crystal	symmetry	theory	V/N [Å³/atom]
TaNa3S4	Fdd2, orthorhombic	r²SCAN	23.9
CsSiH5	Imma, orthorhombic	r²SCAN	14.9
V5Cr4Fe	P4/mmm	r²SCAN	12.7
ZnMn3O10	P-1	r2SCAN+U+rVV10	12.7
Y2ZrIr2In3	Amm2	r²SCAN	22.0
PuCe3Rb3S8	R-3m, rhombohedral	r2SCAN+rVV10	30.7
Co4Ba2Ge3As	Amm2, orthorhombic	r²SCAN	20.3
Cr2V3	I4/mmm, tetragonal	r²SCAN	12.6